DFT results

* amorphous Si–B–O–N (25.8 at.% Si, 15.2 at.% B, 28.3 at.% O and 30.7 at.% N): r2SCAN+rVV10 (remark: a learned potential made the glass) mean Born effective charge (BEC) on boron atoms 2.03 e, mean Born effective charge (BEC) on nitrogen atoms -2.07 e, mean Born effective charge (BEC) on oxygen atoms -1.80 e, mean Born effective charge (BEC) on silicon atoms 3.26 e
* amorphous GeSeS (atomic ratio Ge:Se:S = 6:37:57): r2SCAN with HSE06's shift (remark: a learned potential made the glass) refractive index at 1550 nm 2.262